1. monoclinic (P21/c) ZrO2 with Ti on 6.25% of the cation sites, clamped to the polar phase's (111) plane at +2% biaxial strain, in its own lowest orientation, one quasi-random Zr30Ti2O64 cell: r2SCAN+rVV10 effective number of nearest neighbors of Ti 6.0, average bond length of Ti 2.025 Å, effective number of nearest neighbors of Zr 6.7, average bond length of Zr 2.138 Å, effective number of nearest neighbors of O 3.4, average bond length of O 2.127 Å
2. amorphous oxide with a metal composition of In:Ga:Zn = 1:1:4, In atom (neighbours O at 2.11, 2.16, 2.19, 2.30, 2.31 and 2.33 Å; nearest metal Zn at 3.01 Å; 4.56 Å from the defect) at an O vacancy (charge +1; the missing O was bonded to 1 Ga and 2 Zn; nearest metals Zn at 1.8 Å, Ga at 1.9 Å, Zn at 2.3 Å, Zn at 3.5 Å and Zn at 3.6 Å): DFT (r2SCAN) (remark: not checked against measurements; a learned potential made the glass; this method's Ga and In couplings were 30 to 70% too small in two measured radicals; the isotropic part lacks core polarization; this form is never the stable one in HSE06) a_iso(¹¹⁵In) 51.4 MHz, smallest-magnitude principal value of the ¹¹⁵In hyperfine tensor 48.3 MHz, ¹¹⁵In hyperfine interaction along the principal axis of second-strongest coupling 48.8 MHz, strongest principal hyperfine coupling to the indium-115 nucleus 57.0 MHz
3. reactant complex (RC) for the insertion reaction SiH2I2 + SiH2 → SiH2ISiH2I in the gas phase, calculated as a singlet: r2SCAN-D4//ωB97X-D3(BJ) (remark: not checked against measurements) H − H(separated reactants) at 298 K -104.6 kJ/mol
4. single Ru adatom on 3% biaxially tensile-strained Cu(110): DFT-PBEsol (remark: the same calculation in r2SCAN+rVV10 missed its lab check on metal adatoms; the adatom is metastable, as it's lower once it enters or rearranges the surface) adatom adsorption energy, E_ads = E(slab+atom) − E(slab) − E(atom) -5.090 eV
5. polar orthorhombic (Pca21) Hf0.5Zr0.5O2 with Mg on 6.25% of the cation sites and compensating vacancies on 3.12% of the O sites, (001) film at -2% biaxial strain, one quasi-random Hf15Zr15Mg2O62 cell, single domain, axis 1 the long one and 3 along the polarization as counted from fluorite: DFT-PBEsol (remark: not checked against measurements) elastic stiffness constant C11 372 GPa, elastic stiffness constant C22 386 GPa, elastic stiffness constant C33 404 GPa, elastic stiffness constant C23 149 GPa, elastic stiffness constant C13 117 GPa, elastic stiffness constant C12 181 GPa
6. interstitial H in amorphous Ga-Zn oxide (Ga:Zn = 5:1), mean over sites, Fermi level at the conduction band minimum, against ½H2: DFT (r2SCAN) (remark: a learned potential made the glass; not checked against measurements) E_form, charge state +1 -0.20 eV, ΔE_f for q = -1, considering only hydridic H for q = -1 0.76 eV
7. Au(111) (clean surface), ordered monolayer of the thiol C12H26S (R-SH → RS* + ½ H2, R = dodecyl), areal density 5.49 nm⁻², 2-molecule supercell: rev-vdW-DF2 (remark: not checked against measurements; without the metal adatoms that real thiolates bind; without the herringbone reconstruction) energy change per molecule on reaction of the gas with the uncoated surface (negative if energy is released) -1.35 eV, areal reaction energy ΔE/A (uncoated surface and gas as reference, ΔE < 0 favorable) -7.4 eV/nm²
8. a single Al adatom at a B step (with a triangular microfacet) of Al(111): transition-state theory on r2SCAN+rVV10 (remark: this method missed its lab check on barriers; only a scale, as the barrier is under 3 kT) adatom jump rate per path on the terrace at 250 °C 4e+11 s⁻¹, adatom jump rate per path on the terrace at 400 °C 6.5e+11 s⁻¹
9. NH2 at an sulfur site in freestanding monolayer 2H-WS2: rev-vdW-DF2 (remark: not checked against measurements) formation energy when neutral (from N2 gas, H2 gas and α-S) 1.71 eV
10. GaN with 50% cation-site Sc doping in the layered-hexagonal (h-BN-type) phase, layers held planar, ε_xx = ε_yy = -2% referred to the wurtzite phase's (0001) plane, one SQS realization, Ga24Sc24N48: HSE06 on r2SCAN+rVV10 geometries (remark: not checked against measurements) valence-band edge referenced to that of the wurtzite film, with anion-site alignment 1.01 eV, conduction-band edge referenced to that of the wurtzite film, with anion-site alignment -0.44 eV
11. low-density a-InGaZnO4 model with ρ = 5.24 g·cm⁻³, Zn atom (with a share of the trapped electrons; neighbours O at 1.92, 1.93 and 2.37 Å; nearest metal Ga at 2.41 Å; 1.9 Å from the defect) at an O vacancy (charge 0; the missing O was bonded to 2 Ga and 1 Zn; nearest metals Ga at 1.7 Å, Ga at 1.8 Å, Zn at 1.9 Å, Zn at 2.9 Å and Zn at 3.6 Å): HSE06 ΔSCF on r2SCAN geometries (remark: not checked against measurements; a learned potential made the glass) ΔE_B(Zn 2p) with respect to the pristine-film Zn average -0.28 eV
12. gas-phase dissociative ionization e⁻ + Ir(EtCp)(CO) → Ir(CO)⁺ + EtCp + 2 e⁻: B2GP-PLYP-D3(BJ)//ωB97X-D3(BJ) (remark: not checked against measurements; a ground state's spin is unsure) thermodynamic energy threshold E_thr at 0 K 12.08 eV
13. a free-standing (100) film of 8 cation layers cut from tetragonal (P42/nmc) Hf0.5Zr0.5O2, indexed on a 3.6 × 3.6 × 5.2 Å cell, Hf and Zr in alternate planes, with 3 × (O replaced by NH) on each face per 37 Å² cell: HSE06 on r2SCAN+rVV10 geometries (remark: not checked against measurements) total energy of the corresponding bulk phase relative to the bulk m-phase (P21/c) 124.3 meV per cation
14. samarium-doped HfO2, monoclinic P21/c polymorph, 6.25% cation-site substitution, 1.56% of O sites vacant as compensation, zero stress, one Hf30Sm2O63 special quasirandom structure (SQS): r2SCAN+rVV10 (remark: not checked against measurements) shortest lattice parameter of the pseudocubic cell 5.140 Å, intermediate pseudocubic lattice parameter 5.194 Å, maximum pseudocubic lattice parameter 5.304 Å
15. electron-impact ion-pair formation from gas-phase FeBr(CO)3 giving Fe(CO)3⁺ and Br⁻: PBE0-D3(BJ)//ωB97X-D3(BJ) (remark: not checked against measurements; a ground state's spin is unsure) thermodynamic energy threshold E_thr at 0 K 6.79 eV
16. an adlayer of atomic F on Si/Ti-terminated Ti5Si3(0001), 1.44 nm² cell: rev-vdW-DF2 work function Φ at 4.2 nm⁻² 5.31 eV, mean net charge per adsorbate from Bader analysis, coverage 4.2 per nm² -0.70 e, work function Φ at 6.3 nm⁻² 6.15 eV, mean net charge per adsorbate from Bader analysis, coverage 6.3 per nm² -0.66 e, work function Φ at 8.3 nm⁻² 6.86 eV